Calculations on Li on Al's site next to Y on Al's site in wurtzite AlN [P63mc] with PBE0 (remark: the host may rearrange around Li_Al–Y_Al(+2); the host may rearrange around Li_Al–Y_Al(+1)) yield a transition level above valence band (+2/+1) of 0.43 eV.
Calculations on a vacant oxygen site (Va_O) in B2F2O3Sn [P31m, trigonal] with HSE06 hybrid DFT (remark: further charges may be stable) yield a transition level above valence band (+2/0) of 2.79 eV, a transition level below conduction band (+2/0) of 3.01 eV, a transition level above valence band (0/-2) of 4.65 eV and a transition level below conduction band (0/-2) of 1.15 eV.
With r²SCAN with HSE06 band edges, we obtain for a vacant sulfur site (Va_S) in CdCu2SSe3Si [Cm, monoclinic] (remark: further charges may be stable) a transition level above valence band (+2/0) of 0.37 eV, a transition level below conduction band (+2/0) of 1.30 eV, a transition level above valence band (0/-2) of 1.62 eV and a transition level below conduction band (0/-2) of 0.05 eV.
Calculations on mercury on the magnesium site (Hg_Mg) in Hg2MgS3 [Imm2, orthorhombic] with DD-RSH-CAM (remark: further charges may be stable) yield a transition level above valence band (+2/0) of 0.40 eV and a transition level below conduction band (+2/0) of 1.56 eV.